DFT results

At the transition-state theory on ωB97M-V//r2SCAN+rVV10 level, the reaction [C4H9O3P]H* + Hf(MeCp)2Me(OMe) → [C4H9O3P]Hf(MeCp)2(OMe)* + CH4 (Hf(MeCp)2Me(OMe) = methoxo(methyl)bis(methylcyclopentadienyl)hafnium) at a full inhibitor layer of butylphosphonic acid (bound by BuPO3H2 + OH* → PC4H10O3* + H2O; 3.4 per nm²) on amorphous SiO2 surface bearing 4.1 OH groups per nm² (1.45 nm² surface unit cell, gas-phase pressure of 10 Pa) (remark: not checked against measurements; a spectator ligand has slipped on or left its metal; from a constrained structure, not a true saddle; one patch of a glass that a learned potential made; the separated products may be too high; the slab has a lower form; the top may be a constrained point on the way into the layer; with estimated vibrations) shows a log10 of the net rate per site in s⁻¹, ignoring competing reactions (150 °C) of -7.5, a log10 of the net rate per site in s⁻¹, ignoring competing reactions (250 °C) of -6.8 and a log10 of the net rate per site in s⁻¹, ignoring competing reactions (350 °C) of -6.3.